DFT results

monoclinic Hf2PdNiSi4 [#6], neutral antisite Ni on the Pd sublattice, 32-atom supercell / DFT (r2SCAN) / mean outward relaxation of the nearest neighbours around the defect -0.098 Å / maximum change in position of a host atom 0.140 Å
LaPd2O4 [I41/a], neutral La vacancy, 28-atom cell / DFT (r2SCAN) / mean outward relaxation of the nearest neighbours around the defect 0.196 Å / maximum change in position of a host atom 0.262 Å
MoMn2Al [Fm-3m], neutral Mo-on-Mn antisite, 32-atom cell / DFT (r2SCAN) (remark: doubtful) / mean outward relaxation of the nearest neighbours around the defect 0.014 Å / maximum change in position of a host atom 0.033 Å
tetragonal PtPd12Bi3 [#123], neutral antisite Pt on the Pd sublattice (site 2 of 5), 32-atom supercell / DFT (r2SCAN) / mean outward relaxation of the nearest neighbours around the defect 0.000 Å / maximum change in position of a host atom 0.018 Å
monoclinic Pb4CdSTe4 [#12], neutral Pb vacancy (next to 6 Te), 30-atom supercell / DFT (r2SCAN) / mean outward relaxation of the nearest neighbours around the defect 0.006 Å / maximum change in position of a host atom 0.179 Å
tetragonal Mo6CoPt [#123], neutral antisite Mo on the Co sublattice, 32-atom supercell / DFT (r2SCAN) / mean outward relaxation of the nearest neighbours around the defect 0.075 Å / maximum change in position of a host atom 0.171 Å
monoclinic ordered In0.625Ga0.375N [#6], neutral antisite Ga on the In sublattice (site 3 of 5), 32-atom supercell / hybrid DFT (HSE06) / mean outward relaxation of the nearest neighbours around the defect -0.134 Å / maximum change in position of a host atom 0.162 Å
tetragonal Co3NiAl4 [#123], neutral Al vacancy (next to 8 Co), 32-atom supercell / DFT (r2SCAN) / mean outward relaxation of the nearest neighbours around the defect -0.022 Å / maximum change in position of a host atom 0.066 Å
tetragonal Ca2Ir2GeSi [#99], neutral Ca vacancy (14-fold site), 24-atom supercell / DFT (r2SCAN) / mean outward relaxation of the nearest neighbours around the defect -0.021 Å / maximum change in position of a host atom 0.119 Å
cubic PdBiS [#198], neutral antisite Pd on the S sublattice, 24-atom supercell / DFT (r2SCAN) / mean outward relaxation of the nearest neighbours around the defect 0.014 Å / maximum change in position of a host atom 0.302 Å
BaHSI [P63mc], neutral H vacancy, 32-atom cell / hybrid DFT (HSE06) / mean outward relaxation of the nearest neighbours around the defect 0.028 Å / maximum change in position of a host atom 0.035 Å
orthorhombic Y5Rh2Pt [#69], neutral antisite Pt on the Rh sublattice, 32-atom supercell / DFT (r2SCAN) / mean outward relaxation of the nearest neighbours around the defect 0.022 Å / maximum change in position of a host atom 0.041 Å